Calculated properties

Q: What does TPSS give for a Sn substitutional on Mg (site 2 of 3) in InMg7 in P-6m2 (4.76% Sn substitution)?
A: The electronic DOS in a window of about ±0.4 eV centered on the Fermi energy is 0.422 states/eV per atom.

Q: What does rev-vdW-DF2 give for In substituting for Si (5-fold site) in Ca2Pt4GaSi3 in C222 (1 in 9) (remark: doubtful: it includes the strain energy of another functional's geometry)?
A: The substitution energy is 0.76 eV.